We ran rev-vdW-DF2 on CdAt2 (I-42d) and found that its V/N is 45.3 Å3/atom.
When SrAuSb (Amm2) is calculated with r²SCAN+SOC, the computed E_g is 0.00 eV.
When Nb2CP2 (C2/m) is calculated with r²SCAN+D3(BJ), the lowest zone-centre optic mode frequency (negative when imaginary) is 132.7 cm⁻¹.
We ran r²SCAN+D3(BJ) on SnWMoS6 (Cm) and found that its lowest zone-centre optic mode frequency (negative when imaginary) is 44.05 cm⁻¹.